HfRu2B2 in I4/mmm, #139, 8 GPa by HSE06 => min. optical phonon freq. at Γ (imag. as negative) 128.6 cm^-1
1T-HfS2 in P-3m1, #164, (0001) plane strained biaxially by +1.5% by LDA => atomic volume 21.4 Å³ per atom
Ca2BiSb2 in Immm, #71, (100) plane strained biaxially by +2.4% by PBEsol => atomic volume 30.1 Å³ per atom
Ti3Cu in Fm-3m, #225, lattice fixed to that of Ti3Ir by r2SCAN (remark: doubtful: the cells may be in different spin or electronic states, so their differences needn't come from the stated change) => mean NN distance 2.712 Å, average nearest-neighbor distance at the 8-coordinate Cu site 2.712 Å
SrZnSO5 in C2/c by HSE06 => calculated density 4.987 g/cm^3, mean NN distance 1.790 Å, unit-cell edge length a 6.242 Å, lattice constant b 8.949 Å, lattice parameter c 6.730 Å, ∠(a, c) of the conventional cell 110.1 degrees
Ta2Ru in I4/mmm by r2SCAN => atomic volume 16.5 Å³ per atom
LaGa6AlN8 in P-42m, #111 by r²SCAN+SOC => calculated bandgap energy 1.25 eV
NiAuTe in F-43m by MACE-MPA-0 (machine-learned potential) => Voigt–Reuss–Hill shear modulus 10.67 GPa, E_VRH 30.75 GPa, elastic stiffness constant C11 113.3 GPa, elastic stiffness constant C12 73.42 GPa, elastic stiffness constant C44 6.83 GPa, Poisson's ratio ν_H in the Hill approximation 0.441
InAlSe2 in I4/mcm, #140 by r2SCAN => atomic volume 25.7 Å³ per atom
Cu2MoBr6 in R-3, #148 by r²SCAN+rVV10 (remark: without LO-TO splitting) => ω_max(Γ) 225 cm^-1
GaAl3As2Sb2 in P-4m2, on the lattice of GaAl3P2Sb2 by HSE06 => calculated minimum direct band gap 1.487 eV
CaLaInSn in F-43m, #216 by BEEF-vdW (remark: without LO-TO splitting) => ω_max(Γ) 150 cm^-1
RhPtZnIn in Pmmm, #47 by HSE06 => atomic volume 15.4 Å³ per atom
Ba2Ag2Al in Immm, #71 by r2SCAN => calculated density 5.616 g/cm^3, mean NN distance 3.065 Å, unit-cell edge length a 4.726 Å, lattice constant b 6.289 Å, lattice parameter c 10.29 Å, average nearest-neighbor distance at the 15-coordinate Ba site 3.785 Å
Zr3Ir6Fe2Co in C2/m, #12 by LDA => total magnetic moment per atom 0.29 μB per atom
YSc3C2S2 in P3m1 by PBEsol => K_0 128 GPa
Cu3Sn in P6_3/mmc, #194, +2.25% [1-100]/[11-20] shear strain by HSE06 => min. optical phonon freq. at Γ (imag. as negative) 85.92 cm^-1
InGa2Al2Sb5 in I-4m2, #119 by PET-OMat-S (machine-learned potential) => min. optical phonon freq. at Γ (imag. as negative) 39.09 cm^-1, isotropic average of the lattice thermal conductivity tensor at 300 K 11.05 W/m-K, lattice thermal conductivity perpendicular to the c axis at 300 K 12.97 W/m-K, Tr(κ_L)/3 at 300 K with zero isotopic mass variance 11.16 W/m-K
Ba3Be3As2PH3 in R3, #146 by PBEsol => m_e* 1.41 m₀
LuInTe2 in R3m, #160 by PET-OMAD-S (machine-learned potential) => formation energy from the elements -0.75 eV atom⁻¹
Ti5S4 in I4/m, #87 by r²SCAN+rVV10 => average DOS within approximately ±0.2 eV of the Fermi level 0.759 states/eV per atom
ZnMoN2 in P6_3/mmc, #194, (0001) biaxial strain, ε_∥ = +1%, ε_⊥ = 0 by AM05 => strain-induced change in total energy 4.103 meV per atom, direction-averaged in-plane stress σ_ip (positive for tension) 6.980 GPa
Al2AsSb in R3m, #160, uniaxial strain ∥ [11-20]: -1% by PBEsol => strain-induced change in total energy 0.741 meV per atom, uniaxial stress σ (positive in tension) -0.893 GPa
Au2Cu2SnIn in I4mm, #107 by r²SCAN+rVV10 => average DOS within approximately ±0.2 eV of the Fermi level 0.272 states/eV per atom